beryllium- and hafnium-codoped wurtzite AlN, with 12.5% and 12.5% of cation sites occupied, respectively, 0 GPa, one Al36Be6Hf6N48 quasirandom supercell, lowest of the unconstrained ferroelectric switching paths found, 48 formula units; r2SCAN+rVV10 (remark: not checked against measurements); switching barrier 60.5 meV per formula unit